Calculated properties

CuCdGaTe3 (Cm) was studied in MACE-MPA-0 (machine-learned potential), where its lowest zone-center optical phonon frequency (negative if imaginary) equals 43.85 1/cm.

Within PBEsol, chalcopyrite AgAlSe2 (#122) (at a pressure of 2 GPa) (remark: without LO-TO splitting) is found to have a highest optical phonon frequency at Γ of 365 1/cm.

In2AlAs2Sb (#8) was studied in PBEsol0, where its theoretical band gap Eg equals 1.3 eV.

Ir2CuPtAl4 (#21) was studied in LDA, where its mean atomic volume equals 13 A^3/atom.

KBrF2 (#194) was studied in PBEsol, where its E_form equals -1.8 eV/atom.

Ba5In (#123) (-2.4% biaxial strain parallel to (100)) was studied in r2SCAN+SOC, where its density of states N(E) averaged over approximately EF ± 0.2 eV equals 1.440 states/eV per atom, its ΔE vs. the undeformed cell equals 5.203 meV per atom and its average in-plane normal stress (+ tensile, − compressive) equals -0.609 GPa.

Mo2Rh3Ni (#187) was studied in r2SCAN (remark: doubtful), where its bulk modulus equals 253 GPa.

B2PSb (#115) was studied in PBEsol, where its E_form equals 0.1 eV/atom.

Ag3Au2Sn (#5) was studied in MACE-MPA-0 (machine-learned potential), where its transverse sound velocity vt of the polycrystalline aggregate equals 1.216 km/s and its Debye temperature (elastic) equals 153.7 K.

Within PBEsol, AlW2C2 (#71) is found to have a lowest zone-center optical phonon frequency (negative if imaginary) of 121.1 1/cm.

Within r2SCAN+D3(BJ), VHgBr4 (#12) (remark: not the ground state) is found to have a lowest zone-center optical phonon frequency (negative if imaginary) of 46.82 1/cm.

Within r2SCAN, CrCuTe4 (#10) (ε_biax = +3% in the (100) plane, all other strains zero) is found to have a net magnetic moment μ of 0.5 μB/atom.